DFT results

compound, case, method, Zr-O distance (bond to the leaving group) [Å]
first intermediate in the aqueous cleavage of the Zr-O bond of ZrF3-OSi(OH)3 (a cluster model of a silicate of Zr) by HF, "3 further explicit waters, etchant at 1 mol/L, a path on which the metal first binds the new group; at this point: with the bond whole and a new group other than water on the metal", B3LYP-D4/C-PCM, 2.047